With r2SCAN with semicore states, we obtain for an O atom (bonded to 1 Ga and 3 Zn at 1.87 to 2.04 Å) in amorphous oxide of Ga and Zn in the atomic ratio 1:5 (defect-free, melt-quenched sample 7) (remark: such values missed their lab check; a learned potential made the glass; the sign means little, as η is near 1) a ¹⁷O quadrupolar coupling constant C_Q of -1.68 MHz.
With HSE06 on r2SCAN geometries, we obtain for an O atom (bonded to 4 In; 3.14 Å from the defect) at an O vacancy with one H 2.5 Å away (charge -1; as H on metal; the missing O was bonded to 3 In; the metals nearest to the vacant site are In at 1.7 Å, In at 2.0 Å, In at 2.5 Å, In at 3.3 Å and In at 4.0 Å) in a-In2O3 (remark: such values missed their lab check; a learned potential made the glass; it may ionize in a larger cell; metals trap two of the electrons, and in HSE06 such forms are almost never as stable as charge +1) a ¹⁷O quadrupolar coupling constant C_Q of 1.64 MHz.
Calculations on Si-site C near the boundary between SiO2 and polar-face 4H-SiC (0.9 Å into the amorphous SiO2 from interface 2, the C face, (000-1), of 4H-SiC against SiO2, at a site bonded to 1 C + 3 O) with TASK (remark: one site in one model; the same calculation in HSE06 missed its lab check) yield a U_eff = E(q+1) + E(q−1) − 2E(q) at q = -1 of -1.12 eV.
Calculations on the homogeneous gas-phase addition reaction MoO2(acac)2 + HCHO → Mo(HCOO)(acac)2(OH) (acac: acetylacetonate) with ωB97X-D3(BJ) yield a Hirshfeld charge on Mo in the product of 0.78 e and a reaction-centre C charge in the product by Hirshfeld partitioning of 0.16 e.
Calculations on an O atom (of a hydroxyl; neighbours Ga at 1.87 Å (which has 4 O), Ga at 2.19 Å (5 O); H at 0.972 Å; 0.97 Å from the defect) at interstitial H (charge +1; as a hydroxyl; nearest metals Ga at 2.3 Å, Ga at 2.8 Å, Ga at 2.9 Å, Zn at 2.9 Å and Ga at 3.1 Å) in amorphous oxide of Ga and Zn in the atomic ratio 5:1 with LAK on r2SCAN geometries (remark: such values missed their lab check; a learned potential made the glass) yield a ¹⁷O quadrupolar coupling constant C_Q of -6.79 MHz and an asymmetry parameter of the nuclear quadrupole interaction of 0.71.
With PBEsol, we obtain for B diffusion along the Si-terminated 3C-SiC(111)/Rh(111) coincidence interface (surface cell ratio 4:3, misorientation 30°, ε1 = 0.7% and ε2 = 0.7% in SiC) (remark: the same calculation in r2SCAN missed its lab check; an idealized interface) a diffusion activation energy along [-101], including any defect formation of 1.63 eV, a diffusion activation energy along [1-21], including any defect formation of 1.63 eV, a change in diffusion activation energy from bulk to boundary (direction of lowest activation energy) of -0.68 eV and a lowest grain-boundary diffusion activation energy relative to bulk, including the segregation energy of -0.95 eV.
Calculations on a vacant O site near the interface of orthorhombic-phase Hf0.5Zr0.5O2(100) on amorphous Al2O3 (0.8 Å into the orthorhombic Hf0.5Zr0.5O2 from interface 1, at a site bonded to 1 Al + 1 Hf + 1 Zr) with TASK (remark: one site in one model; the same calculation in HSE06 missed its lab check) yield a U_eff = E(q+1) + E(q−1) − 2E(q) at q = +1 of 0.25 eV.
Calculations on the second transition state in the aqueous oxidation of the Ge-Ge bond of Ge(OH)3-GeH3 (a cluster model of germanium) by H2O2 with HCl (3 further explicit waters, etchant at 1 mol/L, its parts already together, multistep oxidation; at this point: 2 Ge-O bonds form, Ge-Cl breaks and O-O breaks) with B3LYP-D4/C-PCM yield an internuclear distance of the scissile Ge–Ge bond to the leaving group of 4.420 Å, a magnitude of the imaginary wavenumber of 501 cm^-1, a forming Ge–O bond distance of 2.315 Å and a bond angle between the attacking and departing groups of 40 °.
Calculations on an ordered monolayer of the amine C10H6F17N (R-NH2 → RNH2*, R = 1H,1H,2H,2H-perfluorodecyl) on pristine Rh(111) (2.3 molecules/nm², 1 per cell) with rev-vdW-DF2 yield a tail gauche bond count of 0 per cell, a mean molecule–substrate bond count of 1 per molecule and an adsorbate nitrogen to surface rhodium bond length of 2.15 Å.
Calculations on one adsorbed N atom on an Ru(10-10) substrate with transition-state theory on PBEsol (remark: the same calculation in r2SCAN+rVV10 missed its lab check on barriers) yield an adatom hop rate per path along the easy diffusion direction at 25 °C of 34 s⁻¹, an adatom hop rate per path along the easy diffusion direction at 100 °C of 6900 s⁻¹, an adatom hop rate per path along the easy diffusion direction at 250 °C of 2.9e+06 s⁻¹ and an adatom hop rate per path along the easy diffusion direction at 400 °C of 8.4e+07 s⁻¹.
Calculations on N_O-V_O in alpha-alumina (R-3c) (total spin moment of 1 μB in the 0 charge state and 0 μB in the -1 charge state) with HSE06 yield an acceptor level (-/0) above Ev of 4.65 eV and an acceptor level (-/0) below Ec of 3.46 eV.
Calculations on the Pd(C2O4)2²⁻ ion in water solution (square planar, singlet, ligand bound by 4 carboxyl O; ligand, in any protonation state: oxalate) with ωB97M-V/SMD//B3LYP-D4 with no outer waters yield an IAO partial charge of Pd of 0.97 e and a mean intrinsic atomic orbital charge per oxalate ligand of -1.49 e.
With PBEsol ΔSCF on r2SCAN+rVV10 geometries, we obtain for a Si atom (in H8NSi3; bonded to 2 H and N, and to O of the surface) of reacted trisilylamine (split into H8NSi3 (on Ga and O) and H (on Ga)) on bare (010)-oriented β-Ga2O3 surface (surface coverage 0.73 nm⁻²) (remark: its lab check passed, but had no case like this; the surface is metastable, as it has a lower form; other products may be lower) a Si 2p3/2 binding energy (referenced to the vacuum level of the adsorbate-free surface, calibrated to one measured line) of 107.76 eV.
With PBEsol + Landauer transport, we obtain for F at the [1-10]-tilt Σ3 (111) symmetric grain boundary in bcc W (interstitial, 1.44 solute atoms/nm²) (remark: the same calculation in r2SCAN missed its lab check on pure metals' clean boundaries; may not be converged) a solute-induced increase in specific grain boundary resistance of -0.14 fΩ m², a resistance-area product of 1.27 fΩ m², a R̄ of 54.2 % and a Landauer–Büttiker conductance per unit area of 0.4254 ×10¹⁵ S/m².
Calculations on a wurtzite GaN (0001) slab model (space group P63mc, 7 cation layers, no substrate) (2×2 cell of 35 Å², terminated by 3 OH⁻ (positive face) and 3 H⁺ (negative face), with 1 Ga replaced by Sc in the middle layers) with r2SCAN+rVV10 (remark: not checked against measurements; sensitive to the arrangement of H; its sign can depend on which middle layer the dopants took) yield a change in vacuum-level discontinuity on dopant incorporation (surface with positive polarization charge minus surface with negative polarization charge) of -0.02 eV.
Calculations on a single Ti adatom on monolayer WS2 under 1.5% of biaxial tension with r2SCAN+rVV10 (remark: this method missed its lab check on metal adatoms) yield an adatom binding energy relative to the free atom (negative = bound) of -1.932 eV.